* tetragonal Sc4YCO4 [I4/m], (310)-oriented surface: r2SCAN meta-GGA γ_surf 1.27 J/m²
* tetragonal SrCrO4 (strontium chromium oxide) [I41/amd], (100)-oriented surface: band alignment in G0W0 (on r²SCAN's bands) ionization energy (G0W0) 8.69 eV, one-shot GW electron affinity at the most stable facet 3.71 eV